Computed values

When neutral Pt on the B site in ordered Ba$_{0.5}$Sr$_{0.5}$Pt$_4$B (space group #191) (36-atom supercell, referenced to the pure elements) is calculated with DFT (PBEsol), the formation energy is 3.4 eV.

We ran HSE06 hybrid DFT on neutral Ir on the Al site (5-fold site) in LaIr$_2$Al$_3$ (space group #63) (24-atom supercell, referenced to the pure elements) (remark: doubtful: it includes the strain energy of another functional's geometry) and found that its formation energy is 1.6 eV.

When a neutral C vacancy (next to 4 Si) in Ti2Si3C5 (space group Imm2) (50-atom cell, from the pure elements) is calculated with r2SCAN meta-GGA, the formation energy is 2.8 eV.

We ran optB88-vdW on neutral W on the Cu site (14-fold site) in WRuCu$_2$Al$_6$ (space group #38) (30-atom supercell, referenced to the pure elements) (remark: doubtful: it includes the strain energy of another functional's geometry) and found that its formation energy is 0.4 eV.

We ran LAK on a neutral He interstitial in CaMg$_{11}$Pd (space group #2) (26-atom supercell, referenced to the pure elements) (remark: doubtful: it includes the strain energy of another functional's geometry) and found that its formation energy is 1.4 eV.

We ran rev-vdW-DF2 on the neutral S self-interstitial in SrSnS$_3$ (space group #63) (30-atom supercell, referenced to the pure elements) (remark: doubtful: it includes the strain energy of another functional's geometry) and found that its formation energy is 1.2 eV.

We ran AM05 on a neutral Co vacancy in TiRhCo$_4$ (space group #216) (24-atom supercell, referenced to the pure elements) (remark: doubtful: it includes the strain energy of another functional's geometry) and found that its formation energy is 1.4 eV.

We ran HSE06 hybrid DFT on neutral Sb on the In site (next to 4 Sb) in ordered In$_{0.6}$Ga$_{0.4}$P$_{0.4}$Sb$_{0.6}$ (space group #8) (30-atom supercell, referenced to the pure elements) (remark: doubtful: it includes the strain energy of another functional's geometry) and found that its formation energy is 1.6 eV.

When neutral Fe on the Pt site (next to 8 Fe and 4 Pt) in Fe$_5$Pt$_3$ (space group #65) (32-atom cell, Pt-rich growth conditions) is calculated with DFT (PBEsol), the formation energy is 0.9 eV.

We ran MACE-MPA-0 (machine-learned potential) on a neutral Co vacancy in Co$_2$AgCu (space group #139) (36-atom supercell, referenced to the pure elements) and found that its formation energy is 0.5 eV.

We ran HSE06 hybrid DFT on a neutral Ta vacancy (next to 7 Al, 5 Ni and 2 Ta) in Ta$_2$NbNi$_3$Al$_6$ (space group #8) (36-atom supercell, referenced to the pure elements) (remark: doubtful: it includes the strain energy of another functional's geometry) and found that its formation energy is 1.5 eV.

When a neutral O vacancy (next to 3 Cd and 1 Sn) in CdSnO$_2$ (space group #1) (24-atom supercell, referenced to the pure elements) is calculated with PBEsol+D3, the formation energy is 3.6 eV.

When a neutral Mn vacancy in CaMnNiP2 (space group I-4m2) (25-atom cell, from the pure elements) is calculated with AM05 (remark: doubtful: it includes the strain energy of another functional's geometry), the formation energy is 0.8 eV.

We ran r2SCAN meta-GGA on a neutral Ag vacancy (12-fold site) in MgAg$_5$Zn (space group #123) (28-atom supercell, referenced to the pure elements) and found that its formation energy is 0.8 eV.

We ran DFT-LDA on a neutral Al vacancy (next to 4 Sb) in ordered AlAs$_{0.2}$Sb$_{0.8}$ (space group #82) (40-atom supercell, referenced to the pure elements) (remark: doubtful: it includes the strain energy of another functional's geometry) and found that its formation energy is 2.8 eV.

We ran HSE06 hybrid DFT on a neutral H interstitial in In$_6$N$_5$As (space group #8) (36-atom supercell, referenced to the pure elements) (remark: doubtful: it includes the strain energy of another functional's geometry) and found that its formation energy is 0.2 eV.

When a neutral Sc vacancy (site 2 of 2) in Sc$_6$Sb$_3$AsSe$_2$ (space group #12) (36-atom supercell, referenced to the pure elements) is calculated with DFT (PBEsol), the formation energy is 2.5 eV.

When neutral As on the Al site (site 1 of 2) in ordered Ga$_{0.5}$Al$_{0.5}$As$_{0.75}$Sb$_{0.25}$ (space group #156) (32-atom supercell, referenced to the pure elements) is calculated with r2SCAN meta-GGA, the formation energy is 2.4 eV.

When a neutral Y vacancy (site 1 of 2) in Y3Ag2Si4 (space group C2/m) (27-atom cell, from the pure elements) is calculated with r2SCAN meta-GGA, the formation energy is 3.8 eV.

When a neutral Pd vacancy in Ca4Pd2Au (space group R-3m) (28-atom cell, from the pure elements) is calculated with HSE06 hybrid DFT (remark: doubtful: it includes the strain energy of another functional's geometry), the formation energy is 1.8 eV.

When a neutral Ta vacancy (next to 8 Ta) in Ta$_7$Mo (space group #229) (32-atom cell, Ta-rich growth conditions) is calculated with DFT (PBEsol), the formation energy is 3.0 eV.

When neutral Rh on the Pt site in MoRhPt (space group #107) (27-atom supercell, referenced to the pure elements) is calculated with DFT (PBEsol), the formation energy is 0.2 eV.

When a neutral Cu interstitial in In4PAs2Sb (space group P1) (32-atom cell, from the pure elements) is calculated with HSE06 hybrid DFT (remark: doubtful: it includes the strain energy of another functional's geometry), the formation energy is 1.4 eV.

When a neutral Zn-on-Cd antisite in CdZn3S2Se2 (space group Pm) (32-atom cell, from the pure elements) is calculated with HSE06 hybrid DFT, the formation energy is -0.3 eV.

When a neutral H interstitial in NbW$_6$Mo$_5$ (space group #71) (24-atom supercell, referenced to the pure elements) is calculated with PET-OMat-S (machine-learned potential), the formation energy is 0.5 eV.

When a neutral B interstitial in Au5Cu3Sn8 (space group P-3m1) (48-atom cell, from the pure elements) is calculated with HSE06 hybrid DFT (remark: doubtful: it includes the strain energy of another functional's geometry), the formation energy is 3.1 eV.

We ran SevenNet-l3i5+D3(BJ) (machine-learned potential) on a neutral Hg vacancy in ordered Cd$_{0.75}$Hg$_{0.25}$Se (space group #6) (32-atom supercell, referenced to the pure elements) and found that its formation energy is 1.7 eV.

We ran PET-OMat-S (machine-learned potential) on a neutral Si vacancy (site 1 of 2) in CaZnSi2N4 (space group I-4) (40-atom cell, from the pure elements) and found that its formation energy is 9.0 eV.

When neutral Mo on the W site (8-fold site) in Ta$_2$W$_3$Mo$_2$ (space group #12) (28-atom supercell, referenced to the pure elements) is calculated with SevenNet-l3i5 (machine-learned potential), the formation energy is -0.1 eV.

When a neutral O vacancy (site 2 of 4) in AgNiSO4F (space group P-1) (32-atom cell, from the pure elements) is calculated with AM05 (remark: doubtful: it includes the strain energy of another functional's geometry), the formation energy is 2.2 eV.

We ran r2SCAN meta-GGA on a neutral Pd vacancy in V$_6$PdAl (space group #200) (32-atom supercell, referenced to the pure elements) and found that its formation energy is 3.8 eV.

When a neutral Zn vacancy (site 2 of 2) in ordered Hg$_{0.5}$Zn$_{0.5}$Se$_{0.75}$Te$_{0.25}$ (space group #160) (32-atom supercell, referenced to the pure elements) is calculated with MACE-MPA-0 (machine-learned potential), the formation energy is 1.9 eV.